{"compound": "gas-phase reaction W(OiPr)5 → WH(OiPr)4 + Me2CO", "method": "ωB97M(2)//PBE0-D3(BJ)", "remark": "not checked against measurements; the saddle lies below the separated products", "one-step enthalpic barrier at 298 K [kJ/mol]": 156.8}
{"compound": "Σ13 (510)/[001] symmetric tilt boundary in a bcc tantalum bicrystal", "method": "GGA-PBEsol", "remark": "the same calculation in r2SCAN missed its lab check", "GB energy [J/m2]": 1.391}
{"compound": "HfCl4 adsorbate on an a-Si2N2O slab (areal densities in nm⁻²: NH2 = 1.7, OH = 3.4, NH = 3.4)", "system": "molecular adsorption, coverage 0.85 nm⁻²", "method": "r2SCAN+rVV10", "remark": "one small patch, and a learned potential made the glass; the surface is metastable, as it has a lower form", "E_def(surface) [eV]": 0.80, "E(adsorbate in adsorbed geometry) − E(relaxed free adsorbate) [eV]": 0.95, "adsorbate-surface interaction energy E_int at the adsorbed geometry [eV]": -3.56, "nonlocal vdW term of the adsorption energy [eV]": -0.43, "adsorption ΔZPE [eV]": 0.02, "highest harmonic ν̃ of the adsorbate [cm-1]": 362}
{"compound": "amorphous In-Ga-Zn oxide (In:Ga:Zn = 4:2:3)", "system": "O atom (bonded to 2 In and 1 Ga; 2.39 Å from the defect) at interstitial H (charge -1; as H on metal; nearest metals Ga at 1.8 Å, In at 1.8 Å, Zn at 2.5 Å, In at 2.8 Å and Ga at 2.8 Å)", "method": "LAK on r2SCAN geometries", "remark": "such values missed their lab check; a learned potential made the glass; usually not the lowest form at this charge; the sign means little, as η is near 1", "¹⁷O QCC (C_Q) [MHz]": 4.72}
{"compound": "polar orthorhombic (Pca21) ZrO2 with Mg on 3.12% of the cation sites and compensating vacancies on 1.56% of the O sites", "system": "(111) film at +1% biaxial strain, one quasi-random Zr31MgO63 cell", "method": "r²SCAN", "remark": "not checked against measurements", "unit-cell edge length a [Å]": 5.305, "unit-cell edge b [Å]": 5.093, "lattice parameter c [Å]": 5.120}
{"compound": "lone Ir ad-atom directly on TiC(100), with no layer in between", "method": "transition-state theory on rev-vdW-DF2 with r2SCAN+rVV10's prefactor", "remark": "the same calculation in r2SCAN+rVV10 missed its lab check on barriers", "jump rate per path along the easiest diffusion direction at 25 °C [s⁻¹]": 7.3e+07, "jump rate per path along the easiest diffusion direction at 100 °C [s⁻¹]": 6.3e+08, "jump rate per path along the easiest diffusion direction at 250 °C [s⁻¹]": 7.3e+09, "jump rate per path along the easiest diffusion direction at 400 °C [s⁻¹]": 2.9e+10}
{"compound": "rutile SnO2", "space_group": "P42/mnm", "system": "Ge on Sn's site, neutral, 1e20 defects/cm³", "method": "r2SCAN + T-matrix and Boltzmann transport", "remark": "this method missed its lab check", "mean phonon-defect scattering rate τ⁻¹ at 1.5 THz from the force-constant perturbation V_K alone [ns⁻¹]": 0.16, "mean phonon-defect scattering rate τ⁻¹ at 2 THz from the force-constant perturbation V_K alone [ns⁻¹]": 0.49, "mean phonon-defect scattering rate τ⁻¹ at 3 THz from the force-constant perturbation V_K alone [ns⁻¹]": 3.9, "mean phonon-defect scattering rate τ⁻¹ at 4 THz from the force-constant perturbation V_K alone [ns⁻¹]": 15, "mean phonon-defect scattering rate τ⁻¹ at 6 THz from the force-constant perturbation V_K alone [ns⁻¹]": 26, "mean phonon-defect scattering rate τ⁻¹ at 8 THz from the force-constant perturbation V_K alone [ns⁻¹]": 68}
{"compound": "the gas-phase dissociative electron attachment e⁻ + Zr(SiCl3)Cl3 → Zr(SiCl3)Cl2 + Cl⁻", "method": "B2GP-PLYP-D3(BJ)//ωB97X-D3(BJ)", "remark": "not checked against measurements", "thermochemical threshold at 0 K [eV]": 1.10}